Simulation summary

Within DFT (r2SCAN), the a-Al₀.₅In₀.₅O₁.₂₉N₀.₁₄–GaN interface (remark: a learned potential made the glass) is found to have an ε∞ of the gate dielectric of 3.817.